Computed values

formula & space group & experiment & functional & remark & ΔHf [eV/atom] \\
\hline
Mg6SeS5 & P31m, trigonal & - & PET-MAD-S 1.6 (machine-learned potential) & - & -1.64 \\
BiSbSeTe2 & R3m, rhombohedral & - & r2SCAN+rVV10 & doubtful: it includes the strain energy of another functional's geometry & -0.24 \\
Ba2Bi2O2Se3 & C2/m & - & SevenNet-l3i5 (machine-learned potential) & - & -1.52 \\
Cs2ZnBr4 (caesium tetrabromozincate) & Pnma, orthorhombic & - & rSCAN & doubtful: it includes the strain energy of another functional's geometry & -1.75 \\
Nb2Zr2TiHfN6 & Amm2, orthorhombic & - & DFT-LDA & doubtful: it includes the strain energy of another functional's geometry & -1.88 \\
ringwoodite (dimagnesium silicate) & - & formation enthalpy -2133.2 kJ/mol, or -3.1585 eV/atom (γ (spinel), 298 K, assessed from calorimetry and phase equilibria) & r2SCAN+D3(BJ) & doubtful: it includes the strain energy of another functional's geometry & -3.04 \\
K3Ag6NbP2S12 & I222 & - & DFT (PBE) & - & -0.56 \\
ZnScInO4 & R3m, rhombohedral & - & SevenNet-0 (machine-learned potential) & - & -2.22 \\